First-principles data

[DFT-r2SCAN] low-density amorphous structure of InGaZnO₄ at 5.53 grams per cubic centimetre, Zn atom (bonded to 4 O; 3.78 Å from the defect) at interstitial H (charge -1; as H on metal; nearest metals Zn at 1.7 Å, Zn at 1.7 Å, Ga at 3.3 Å, Zn at 3.5 Å and In at 3.7 Å) (remark: such values missed their lab check; a learned potential made the glass; usually not the lowest form at this charge): electric quadrupole interaction constant C_Q(⁶⁷Zn) = 28.9 MHz, electric field gradient asymmetry parameter = 0.64
[r2SCAN on r2SCAN+rVV10 geometries] clean Ru(0001), surface Ru atom (bonded to 9 Ru, and to Zn of the adsorbate; level with the adsorbate-free surface's top heavy atom; one of 3 alike) beside the adsorbed product of the step ZnEt* → Zn* + Et* (earlier: ZnEt2 dissociates at its bond to Et), adsorption density 0.99 nm⁻² (remark: the product may have lower forms): ground-state partial charge on Ru from Bader analysis = -0.13 e, Bader charge of Ru with the core hole (hole charge included) = -0.40 e
[transition-state theory on ωB97M-V//r2SCAN+rVV10] a-Al₂O₃ (7.2 OH/nm²), MoO2Cl2 adsorbed on a full inhibitor layer of acetic acid (bound by AcOH + OH* → C2H3O2* + H2O; 5.4 per nm²), less one molecule per cell,, supercell area of 1.11 nm² (remark: not checked against measurements; one patch of a glass that a learned potential made; the reference layer relaxed to a lower form; the slab has a lower form; with estimated vibrations): molecular desorption activation energy from the local Arrhenius slope at 400 °C = 1.19 eV, log10 of the first-order rate constant for molecular desorption in s⁻¹ at 250 °C = 6.4, log10 of the first-order rate constant for molecular desorption in s⁻¹ at 400 °C = 8.9, log10 of the first-order rate constant for molecular desorption in s⁻¹ at 550 °C = 10.5
[DD-RSH-CAM] beta-Si3N4 (space group P63/m), Ta on Si's site (remark: spin-orbit coupling matters here, and is left out; less sure for a partly filled d or f shell; an unsure finite-size correction; the carriers may be the host's own; a charge may not be stable; this method missed its lab check): trap level Et − Ev (4-/5-) = 6.50 eV, trap depth Ec − Et (4-/5-) = 0.38 eV
[one-shot HSE06 on r2SCAN+rVV10 orbitals and geometries] freestanding HfO₂ membrane with (001) faces and 6 cation layers, derived from the polar oIII polymorph (Pca2_1), c-axis polarization, per 26 Å² cell: 1 extra NH₂⁻ on the positive side, 1 extra H⁺ on the negative side (remark: not checked against measurements): specific surface energy (mean of both faces, relative to the crystal and free NH3 at 0 K) = 1.43 J m⁻², energy with respect to the bulk monoclinic (P21/c) phase and isolated NH₃ at 0 K = 460.8 meV per cation, E_rel of the parent crystal (reference: bulk monoclinic P21/c) = 71.9 meV per cation
[PBE0-D3(BJ)//ωB97X-D3(BJ)] gas-phase dissociative ionization e⁻ + SnCl3(OMe) → SnCl3 + OCH3⁺ (rearranged) + 2 e⁻ (remark: not checked against measurements): thermochemical reaction threshold ΔE(0 K) = 10.18 eV
[transition-state theory on r2SCAN+rVV10] clean W(110), Mo(CO)6 adsorbed on a full inhibitor layer of butyltrihydroxysilane (bound by Si(nBu)(OH)3 → SiC4H11O3* + ½ H2; 5.4 per nm²), supercell area of 1.48 nm² (remark: not checked against measurements; with estimated vibrations): log10 of the first-order rate constant for molecular desorption in s⁻¹ at 150 °C = 12.8
[r2SCAN+rVV10] a-SiO₂ (4.1 OH/nm²), O atom (in a molecule with no bond to the surface; bonded to C; accepting an H bond from O) of intact adsorbed CF3COOH, adsorption density 0.69 nm⁻² (remark: one small patch, and a learned potential made the glass; the surface is metastable, as it has a lower form): O–C bond length = 1.21 Å, r(H···A) as hydrogen-bond acceptor from O–H = 1.74 Å, vertical distance above the highest heavy atom of the adsorbate-free surface = -0.5 Å
[RPBE on rescaled rev-vdW-DF2 geometries] single F-for-Al substitution 4.9 Å under the mixed Al–Sc termination of Al₃Sc(111), fluorine relaxes away from the ideal site (remark: the same calculation in rev-vdW-DF2 missed its lab check on pure metals): incorporation energy of F in place of Al (F supplied by gaseous HF minus ½ H₂, displaced atom going to crystalline Al) = 1.19 eV
[r2SCAN on HSE06 geometries] 4H-silicon carbide, C vacancy adjacent to the Si vacancy, 4H polytype, charge +1, spin 3/2, on the hexagonal site of C and the hexagonal site of Si, about C3v symmetry, nucleus: C with 3 Si at 1.84 to 1.85 Å, with the most spin, mean of 3 alike (remark: a state with opposed spins is lower; not HSE06's ground state): net unpaired spin inside the atomic Voronoi polyhedron = 0.758 electrons
[r2SCAN+rVV10] vacuum-separated Hf₀.₅Zr₀.₅O₂ (010) slab containing 6 cation planes and constructed from the antipolar orthorhombic structure (space group Pbca), indexed with a = 10.0 Å, b = 5.2 Å, c = 5.1 Å, alternating Hf/Zr planes, +3% in-plane biaxial strain, unpassivated (remark: not checked against measurements): in-plane stress along the 5.21 Å cell edge in the bulk crystal at the same strain (tensile positive) = 12.83 GPa, bulk stress σyy at the same strain (y in-plane and perpendicular to the 5.21 Å cell edge, tension positive) = 11.96 GPa, magnitude of σxy in the identically strained bulk (x along the 5.21 Å cell edge, y in-plane) = 0.00 GPa
[r2SCAN+rVV10] 2H-molybdenum ditelluride, Mg interstitial defect: nearest-neighbour Mg–Te distance, charge state +2 = 2.80 Å, nearest-neighbour Mg–Te distance, charge state +1 = 2.80 Å, nearest-neighbour Mg–Te distance, charge state 0 = 2.80 Å